{"formula": "YAg6F12", "sg": "R-3, rhombohedral", "xc": "r2SCAN", "states at the Fermi level [per eV per atom]": 0.28}
{"formula": "Sr3Mg3In8", "sg": "Immm, orthorhombic", "xc": "r2SCAN", "states at the Fermi level [per eV per atom]": 0.32}
{"formula": "Sc6HfIn5", "sg": "Immm, orthorhombic", "xc": "r2SCAN", "states at the Fermi level [per eV per atom]": 0.69}
{"formula": "ScHfIr6", "sg": "P4/mmm, tetragonal", "xc": "r2SCAN", "states at the Fermi level [per eV per atom]": 0.99}
{"formula": "Ba3Rh7Si2", "sg": "R-3m, rhombohedral", "xc": "r2SCAN", "states at the Fermi level [per eV per atom]": 0.53}
{"formula": "BaAg10Ga2", "sg": "Fmmm", "xc": "r2SCAN", "states at the Fermi level [per eV per atom]": 0.28}
{"formula": "Sc5Si2Te2", "sg": "Cmce", "xc": "r2SCAN", "states at the Fermi level [per eV per atom]": 0.61}
{"formula": "La8PdCu2", "sg": "C2/m, monoclinic", "xc": "r2SCAN", "states at the Fermi level [per eV per atom]": 0.88}
{"formula": "FeIrS4", "sg": "P21/c, monoclinic", "xc": "r2SCAN", "states at the Fermi level [per eV per atom]": 0.54}
{"formula": "Sr3MgGa3", "sg": "Cmcm, orthorhombic", "xc": "r2SCAN", "states at the Fermi level [per eV per atom]": 0.64}
{"formula": "Mg2InSn3", "sg": "Cmmm, orthorhombic", "xc": "r2SCAN", "states at the Fermi level [per eV per atom]": 0.42}
{"formula": "CaIr2Zn3", "sg": "Cmcm, orthorhombic", "xc": "r2SCAN", "states at the Fermi level [per eV per atom]": 0.41}
{"formula": "Y2Fe17C2", "sg": "C2/m, monoclinic", "xc": "r2SCAN", "states at the Fermi level [per eV per atom]": 0.47}
{"formula": "La4Mg7Ge6", "sg": "C2/m", "xc": "r2SCAN", "states at the Fermi level [per eV per atom]": 0.29}
{"formula": "CaAu6Ge2", "sg": "P4/mmm", "xc": "r2SCAN", "states at the Fermi level [per eV per atom]": 0.29}
{"formula": "IrSn4", "sg": "I41/acd", "xc": "r2SCAN", "states at the Fermi level [per eV per atom]": 0.33}
{"formula": "DyIr2Si2", "sg": "P4/nmm", "xc": "r2SCAN", "states at the Fermi level [per eV per atom]": 0.43}
{"formula": "Y3RhAg2", "sg": "Cmmm", "xc": "r2SCAN", "states at the Fermi level [per eV per atom]": 0.64}
{"formula": "LuThPt2", "sg": "Amm2, orthorhombic", "xc": "r2SCAN", "states at the Fermi level [per eV per atom]": 0.71}
{"formula": "Y2CuGe3", "sg": "Pmm2, orthorhombic", "xc": "r2SCAN", "states at the Fermi level [per eV per atom]": 0.38}
{"formula": "Ca3Pd8Bi", "sg": "R3m, rhombohedral", "xc": "r2SCAN", "states at the Fermi level [per eV per atom]": 0.63}
{"formula": "Rh2Pd2Pt", "sg": "Cmcm", "xc": "r2SCAN", "states at the Fermi level [per eV per atom]": 1.50}
{"formula": "Sc2Pd9Te", "sg": "P4/mmm, tetragonal", "xc": "r2SCAN", "states at the Fermi level [per eV per atom]": 0.54}
{"formula": "Sr2MgRh3Zn4", "sg": "P-4m2, tetragonal", "xc": "r2SCAN", "states at the Fermi level [per eV per atom]": 0.41}
{"formula": "Sc3CoIn3Ge2", "sg": "P-62m, hexagonal", "xc": "r2SCAN", "states at the Fermi level [per eV per atom]": 0.30}
{"formula": "TiPd6Pt", "sg": "P4/mmm, tetragonal", "xc": "r2SCAN", "states at the Fermi level [per eV per atom]": 0.95}
{"formula": "SrMg2Au4Zn", "sg": "R-3m, rhombohedral", "xc": "r2SCAN", "states at the Fermi level [per eV per atom]": 0.30}
{"formula": "Y3CuZn", "sg": "Cmcm, orthorhombic", "xc": "r2SCAN", "states at the Fermi level [per eV per atom]": 0.72}
{"formula": "SrLa2MgIr", "sg": "P4/mmm, tetragonal", "xc": "r2SCAN", "states at the Fermi level [per eV per atom]": 0.52}
{"formula": "Cr3RhIr2", "sg": "Imma, orthorhombic", "xc": "r2SCAN", "states at the Fermi level [per eV per atom]": 1.13}
{"formula": "NaAu2", "sg": "Fd-3m, cubic", "xc": "r2SCAN", "states at the Fermi level [per eV per atom]": 0.25}
{"formula": "LaNiAl5", "sg": "P4/mmm, tetragonal", "xc": "r2SCAN", "states at the Fermi level [per eV per atom]": 0.37}